{"compound": "CrB-type PrGa", "method": "r2SCAN meta-GGA", "modulus of rigidity [GPa]": 28.1, "Young's modulus E [GPa]": 72.1, "Poisson's ratio": 0.28, "D_calc [g/cm^3]": 6.48, "modulus of hydrostatic compression [GPa]": 55.9, "universal anisotropy": 0.64}